r²SCAN gives the (111) surface of Fe3Co3Rh2 [P4/mmm] a work function of 4.65 eV.
r²SCAN predicts that D03 Ta3W(110) has a work function of 4.83 eV.
r²SCAN predicts that Ru2HfGa(331) [Fm-3m, cubic] has a work function of 4.26 eV.
r²SCAN predicts that LiPd3H4(021) [Pbam, orthorhombic] has a work function of 4.56 eV.
r²SCAN gives Y2InSi2(100) [P4/mbm, tetragonal] a work function of 3.89 eV.
r²SCAN predicts that ordered Mg0.2Cd0.8Cu(110) [P4/mmm, tetragonal] has a work function of 4.40 eV.
r2SCAN+rVV10 predicts that In4Bi3(100) [P2_1/m, monoclinic] has a work function of 4.38 eV.
r²SCAN predicts that UNi3(10-10) [P6_3/mmc, hexagonal] has a work function of 4.23 eV.
r²SCAN predicts that LiAg6Au(112) [P4/mmm, tetragonal] has a work function of 4.29 eV.
r²SCAN predicts that TaMo4N3(0001) [P-6m2, hexagonal] has a work function of 5.42 eV.
r²SCAN predicts that Dy2RhCu(211) [Fm-3m, cubic] has a work function of 3.15 eV.
GGA-PBEsol gives Ta5AlSb2(101) [I4/mcm, tetragonal] a work function of 4.40 eV.
r²SCAN gives the (001) surface of Cr3Al2Ge4 [Pmmn] a work function of 4.75 eV.
r2SCAN+rVV10 predicts that LaSbSe(001) [P4/nmm, tetragonal] has a work function of 4.85 eV.
r2SCAN+D4 gives ordered Hf0.5Zr0.5(01-15) [R-3m, rhombohedral] a work function of 3.81 eV.
r²SCAN predicts that Mg2Al3Si5(103) [P4/mmm, tetragonal] has a work function of 4.05 eV.
GGA-PBEsol gives TaW2B(131) [Cmcm, orthorhombic] a work function of 4.55 eV.
r²SCAN gives the (210) surface of V3W [Pm-3n] a work function of 4.19 eV.
r²SCAN predicts that the (02-21) surface of Ta3N [R-3c] has a work function of 3.95 eV.
r²SCAN gives Ta5W2Mo2B2(131) [Cmmm, orthorhombic] a work function of 4.36 eV.
r²SCAN gives LiPdGa(10-10) [P-3m1, trigonal] a work function of 2.78 eV.
r²SCAN gives the (001) surface of Mo2O [I41/amd] a work function of 3.66 eV.
r²SCAN predicts that the (11-21) surface of Ta6Mo2FeBe3 [P-3m1] has a work function of 4.19 eV.
r²SCAN predicts that BaPd(10-10) [P6_3/mmc, hexagonal] has a work function of 1.85 eV.